orthorhombic B6Mn2Y (Immm) / DFT-r2SCAN / density 5.34 g/cm³ / energy above competing phases 5 meV/atom / cohesive energy 5.87 eV/atom / states at Fermi level 0.19 per eV per atom
tetragonal PbY$_{2}$O$_{2}$ (I4/mmm, no. 139) / r2SCAN+rVV10 / volume 20.4 Å³/atom